Computed values

compound & symmetry & case & method & remark & result \\
\hline
TiMoS2Se2 & P-6m2 & - & GFN1-xTB (tight binding) & doubtful: it relaxed to a cell whose proportions differ from the given one's by over 8% & density of states within about 0.4 eV of the Fermi energy 0.570 states/eV per atom \\
γ-titanium monoaluminide & P4/mmm & - & r²SCAN+rVV10 & - & density of states within about 0.4 eV of the Fermi energy 0.802 states/eV per atom \\
RuCu$_{2}$Al$_{3}$ & Pmma & - & r²SCAN & - & density of states within about 0.4 eV of the Fermi energy 0.289 states/eV per atom \\
GeSi2C2Sn & I-4m2 & neutral Ge vacancy, 54-atom cell & r²SCAN & - & density of states within about 0.4 eV of the Fermi energy 0.089 states/eV per atom \\
MoTe2 & P21/m & - & rVV10 & - & density of states within about 0.4 eV of the Fermi energy 0.392 states/eV per atom \\
hafnium disilicide & Fddd & vanadium incorporated on the Hf sublattice, 1/12 substitution & PBE & - & density of states within about 0.4 eV of the Fermi energy 0.316 states/eV per atom \\
Pt$_{4}$S$_{2}$Se$_{5}$Te & Cm & As incorporated on the S sublattice (site 1 of 2), 16.7% As substitution & PBE & - & density of states within about 0.4 eV of the Fermi energy 0.253 states/eV per atom \\
Mo7W & Im-3m & - & PBEsol & - & density of states within about 0.4 eV of the Fermi energy 0.640 states/eV per atom \\
TiMoN$_{2}$ & P$\bar{3}$m1 & - & PBE & - & density of states within about 0.4 eV of the Fermi energy 0.342 states/eV per atom \\
SrSnPb$_{2}$ & P4/mmm & - & PBE & doubtful & density of states within about 0.4 eV of the Fermi energy 0.494 states/eV per atom \\
W$_{3}$Mo$_{2}$Ge$_{4}$Si$_{6}$ & I4mm & As incorporated on the Ge sublattice (site 1 of 4), 25% As substitution & PBE & - & density of states within about 0.4 eV of the Fermi energy 0.263 states/eV per atom \\
Ru$_{3}$Ga & P6$_{3}$/mmc & neutral Ga vacancy, periodic cell with 24 atoms & PBEsol & - & density of states within about 0.4 eV of the Fermi energy 1.281 states/eV per atom \\
SnSiGeC & Pmm2 & - & r²SCAN & - & density of states within about 0.4 eV of the Fermi energy 0.282 states/eV per atom \\
In$_{2}$BP$_{2}$As & I$\bar{4}$m2 & neutral In antisite on the As site, periodic cell with 30 atoms & r²SCAN & doubtful & density of states within about 0.4 eV of the Fermi energy 0.230 states/eV per atom \\
LiCo$_{3}$Fe$_{3}$Ge$_{4}$ & R3m & - & WC & - & density of states within about 0.4 eV of the Fermi energy 0.847 states/eV per atom; DOS spin polarization near E$_{F}$ -32.17 %; highest spin moment of any atom 2.006 Bohr magnetons \\
TaNbTe$_{4}$ & P$\bar{6}$m2 & neutral Te vacancy (next to 3 Nb), periodic cell with 24 atoms & LDA & doubtful & density of states within about 0.4 eV of the Fermi energy 0.608 states/eV per atom \\